Simulation summary

an optimally tuned hybrid (PBE-based) gives BGGS in P1 a tuned fraction of short-range exact exchange of 29.8 % and a Wannier function spread (tuning orbital) of 2.37 Å².
r2SCAN predicts that F5PdTl2 in P4/mmm has a ΔE_f of -1.76 eV per atom.